Y3C (space group Immm), (011) surface, ending in Y over C
functional: r2SCAN+rVV10
E$_{vac}$ − E$_{F}$: 2.6 eV

Li$_{2}$AuGe (lithium gold germanide) (space group F-43m), (100) slab, top layer a half layer of LiAu, then LiGe
functional: r2SCAN
E$_{vac}$ − E$_{F}$: 3.5 eV

Ti$_{3}$Co$_{5}$B$_{2}$ (titanium cobalt boride) (space group P4/mbm), (310) slab, top layer a half layer of Co, then CoB, Ti, Ti, Ti$_{2}$Co$_{2}$B$_{2}$, Ti, Ti, CoB, 2 Co, 2 Co, 2 Co, CoB, Ti, Ti, Ti$_{2}$Co$_{2}$B$_{2}$, Ti, Ti, CoB, 2 Co and 2 Co
functional: r2SCAN
E$_{vac}$ − E$_{F}$: 4.3 eV

intermetallic MnNi$_{4}$Ga$_{3}$ (space group R-3m), (0001) slab, top layer a half layer of Ga, then Ni
functional: r2SCAN
E$_{vac}$ − E$_{F}$: 4.6 eV

intermetallic Ti$_{3}$MnFe$_{2}$ (space group P4/mmm), (001) slab, top layer Mn, then Ti
functional: r2SCAN
E$_{vac}$ − E$_{F}$: 3.5 eV

Sb4Te3 (space group R-3m), (10-17) surface, ending in SbTe over Sb2Te
functional: r2SCAN+rVV10
E$_{vac}$ − E$_{F}$: 4.3 eV

ThB$_{4}$ (thorium tetraboride) (space group P4/mbm), (110) slab, top layer B, then 2 B
functional: r2SCAN
E$_{vac}$ − E$_{F}$: 4.3 eV

Fe2Al3Si3 (space group P21/c), (001) surface, ending in half a plane of Si over Si
functional: r2SCAN
E$_{vac}$ − E$_{F}$: 4.5 eV

intermetallic Ta$_{2}$Ru (space group I4/mmm), (101) slab, top layer Ta, then Ru
functional: r2SCAN
E$_{vac}$ − E$_{F}$: 3.4 eV

intermetallic TaW$_{8}$Mo$_{3}$ (space group C2/m), (20-1) slab, top layer W, then W, W, W, Mo and W
functional: r2SCAN
E$_{vac}$ − E$_{F}$: 4.2 eV

V5SiB2 (space group I4/mcm), (101) surface, ending in half a plane of V over Si
functional: r2SCAN
E$_{vac}$ − E$_{F}$: 4.1 eV

LaPdIn (space group P-62m), (0001) surface, ending in La3Pd over Pd2In3
functional: r2SCAN
E$_{vac}$ − E$_{F}$: 2.7 eV

Sr$_{3}$Nb$_{4}$O$_{12}$ (strontium niobium oxide) (space group Im-3), (211) slab, top layer O (out of SrNb$_{2}$O$_{2}$), then O (out of 3 O) and O
functional: r2SCAN
E$_{vac}$ − E$_{F}$: 3.2 eV

intermetallic DyAgPb (space group P6$_{3}$mc), (10-12) slab, top layer Ag, then Pb
functional: r2SCAN
E$_{vac}$ − E$_{F}$: 3.8 eV

LaNiRhSbP (space group P4/nmm), (001) slab, top layer a half layer of Sb, then La
functional: r2SCAN
E$_{vac}$ − E$_{F}$: 4.4 eV

NbCoAs (space group Pnma), (210) surface, ending in As over Nb
functional: r2SCAN
E$_{vac}$ − E$_{F}$: 4.3 eV

Pd5InSe (space group P4/mmm), (101) surface, ending in half a plane of Pd over Pd and Pd
functional: r2SCAN
E$_{vac}$ − E$_{F}$: 4.6 eV

Mg8Rh2Pd (space group C2/m), (112) surface, ending in Mg over Mg6Rh2Pd
functional: r2SCAN
E$_{vac}$ − E$_{F}$: 3.9 eV

cubic quadruple perovskite SrMn$_{7}$O$_{12}$, (110) slab, top layer 2 O, then O
functional: r2SCAN
E$_{vac}$ − E$_{F}$: 5.1 eV

intermetallic LaY$_{2}$Ni$_{9}$ (space group R-3m), (0001) slab, top layer LaNi$_{2}$, then 3 Ni
functional: r2SCAN
E$_{vac}$ − E$_{F}$: 3.1 eV

La3TlC (space group Pm-3m), (111) surface, ending in La3Tl over C
functional: r2SCAN
E$_{vac}$ − E$_{F}$: 3.0 eV

TaNiP$_{8}$ (tantalum nickel phosphide) (space group P-31c), (10-11) slab, top layer a half layer of P, then 3 P
functional: r2SCAN
E$_{vac}$ − E$_{F}$: 5.0 eV

Fe$_{3}$NiN (iron nickel nitride) (space group Pm-3m), (100) slab, top layer FeNi, then Fe$_{2}$N
functional: r2SCAN
E$_{vac}$ − E$_{F}$: 4.6 eV

HfZr5C6 (space group C2/m), (10-1) surface, ending in HfZr5C6 over HfZr5C6
functional: r2SCAN
E$_{vac}$ − E$_{F}$: 4.1 eV

intermetallic HfZr$_{3}$Ga$_{2}$ (space group Fmm2), (010) slab, top layer HfZr, then Zr
functional: r2SCAN
E$_{vac}$ − E$_{F}$: 3.5 eV

intermetallic Ca$_{5}$MgZn$_{2}$ (space group I4/mcm), (101) slab, top layer a half layer of Ca, then Ca and Zn
functional: r2SCAN
E$_{vac}$ − E$_{F}$: 2.7 eV

CoPd$_{2}$Se$_{2}$ (cobalt palladium selenide) (space group Ibam), (010) slab, top layer Se, then Pd
functional: r2SCAN
E$_{vac}$ − E$_{F}$: 4.9 eV

Heusler Ni$_{2}$HfAl (space group Fm-3m), (111) slab, top layer Ni, then Al
functional: r2SCAN
E$_{vac}$ − E$_{F}$: 4.2 eV

intermetallic Y$_{2}$Ru$_{2}$In (space group Immm), (101) slab, top layer In, then Y
functional: r2SCAN
E$_{vac}$ − E$_{F}$: 3.9 eV

intermetallic Mg$_{5}$Zn$_{2}$ (space group C2/c), (100) slab, top layer Mg, then MgZn
functional: r2SCAN
E$_{vac}$ − E$_{F}$: 3.3 eV

HfCuSi$_{2}$ (hafnium copper silicide) (space group P4/nmm), (001) slab, top layer 2 Cu, then Si
functional: r2SCAN
E$_{vac}$ − E$_{F}$: 4.7 eV

TaTe4 (space group P4/mcc), (100) surface, ending in Te over Te and Ta
functional: r2SCAN+rVV10
E$_{vac}$ − E$_{F}$: 4.9 eV